First-principles data

With AM05, we obtain for a (112̄0)-oriented surface of ordered Mg₀.₅Hg₀.₅I (R3̄m) (12.3 Å thick layer) a computed VBM–CBM gap of 1.81 eV.

Calculations on a neutral tellurium-on-tin antisite defect (site 1 of 2) in PbSn₃Te₄ (Cmmm) (pure-element reservoirs, 32-atom supercell) with LDA yield a formation enthalpy of 1.40 eV.

Calculations on a neutral vacant cadmium site (site 5 of 6) in Cd₆SSe₃Te₂ (Pm) (pure-element reservoirs, 24-atom supercell) with MACE-MPA-0+D3(BJ) (machine-learned potential) yield a formation enthalpy of 2.29 eV.

Calculations on Ba2NiN2 (I4/mmm) with r²SCAN yield a volume per atom of 21.5 Å³/atom.

With revTPSS, we obtain for a neutral Ge vacancy (site 2 of 3) in Sn3Si4Ge7 (R3) (28-atom cell) (remark: doubtful: a label or description may not fit the structure that was computed) a total spin magnetic moment of the cell of 0.500 μ_B and a highest spin moment of any atom of 0.114 μ_B.

With r²SCAN, we obtain for a (010)-oriented surface of Au₃Pd₂Sn₂ (C2/m) (3.5 Å thick layer) a work function of 4.63 eV.

With r2SCAN+D3(BJ), we obtain for PS₉Se₂Ta₂W₄ (P1) (widely separated impurity pair) a density of states within about 0.4 eV of the Fermi energy of 0.419 states/eV per atom and an energy of the pair relative to the two isolated defects of -0.007 eV.

With PBEsol, we obtain for a ruthenium dopant on a vanadium site in tetragonal scheelite BiO₄V (1 of 4 replaced) (remark: doubtful: the moment doesn't fit the electron count, so bands are partly filled on this k-mesh) a total spin magnetic moment of the cell of 1.667 μ_B and a highest spin moment of any atom of 0.816 μ_B.

Calculations on a (010)-oriented surface of Au₂S₄SnSr (I222) (19.0 Å thick layer) with HSE06 yield a conduction band minimum below the vacuum level of 3.90 eV.

With HSE06+D3, we obtain for an isolated sheet of BSe (Fmm2) (2L) (remark: doubtful: the cell may not be fully relaxed) an energy of cleavage of 0.23 J/m^2.

Calculations on a (110)-oriented surface of C₃N₂Zr₆ (C2/m) (14.1 Å thick layer) with LDA yield a work function of 3.14 eV.

With optB86b-vdW, we obtain for the neutral hydrogen interstitial in ordered W₀.₂₅Mo₀.₇₅S₁.₅Te₀.₅ (Pm) (pure-element reservoirs, 24-atom supercell) (remark: doubtful: it includes the strain energy of another functional's geometry) a formation enthalpy of 1.17 eV.

With r²SCAN, we obtain for Br₅K₂Ni (I4mm) a unit-cell parameter a of 7.510 angstrom and a cell parameter along the c axis of 9.155 angstrom.

With GFN1-xTB (tight binding), we obtain for C₈MoSi₇ (P3m1) a compression modulus of 184 GPa.

With r²SCAN, we obtain for a (010)-oriented surface of ordered InAs₀.₅Sb₀.₅ (C2/m) (10.1 Å thick layer) a mean nearest-neighbour (NN) spacing of 2.773 angstrom, an extent of the slab's atomic coordinates along the surface normal of 8.930 angstrom and a closest atom–atom distance of 2.657 angstrom.

Calculations on Cu₇FeIn₂Mg₂ (Cmm2) (dopants on nearby sites) with N12 yield a density of states within about 0.4 eV of the Fermi energy of 0.530 states/eV per atom, a spin polarisation near the Fermi level of -20.92 %, a total spin magnetic moment of the cell of 4.414 μ_B and a highest spin moment of any atom of 2.244 μ_B.

With r²SCAN, we obtain for a (112̄0)-oriented surface of C₂PSnTa₄ (P6̄m2) (6.5 Å thick layer) a surface formation energy of 2.34 J/m^2.

With HSE06, we obtain for an antimony dopant on a tantalum site in Si₂Ta (P3₂12) (1 of 9 replaced) (remark: doubtful: it includes the strain energy of another functional's geometry) a substitutional energy of 6.12 eV.

With PBEsol, we obtain for BaSrHf2O6 (Pm) a formation energy from the elements of -3.24 eV per atom.

Calculations on a (110)-oriented surface of ordered In₀.₅Al₀.₅Bi (I4̄2d) (4.6 Å thick layer) with PET-OMAD-S (machine-learned potential) yield a surface formation energy of 0.35 J/m^2.

Calculations on 4H-NbSe₂ with LDA yield a density of states within about 0.4 eV of the Fermi energy of 0.743 states/eV per atom.

Calculations on a neutral arsenic-on-indium antisite defect (next to 4 Sb) in ordered In₀.₅Al₀.₅As₀.₅Sb₀.₅ (Cm) (pure-element reservoirs, 32-atom supercell) with PET-MAD-S 1.6 (machine-learned potential) yield a formation enthalpy of 1.23 eV.

Calculations on a neutral native sulfur interstitial in ordered Hf₀.₅Zr₀.₅S₀.₅Se₁.₅ (P3̄m1) (pure-element reservoirs, 48-atom supercell) with HSE06+D3(BJ) (remark: doubtful: it includes the strain energy of another functional's geometry) yield a formation enthalpy of 0.58 eV.

With HISS, we obtain for a (110)-oriented surface of CoFeNi₄ (Pmm2) (6.0 Å thick layer) a computed VBM–CBM gap of 0.00 eV.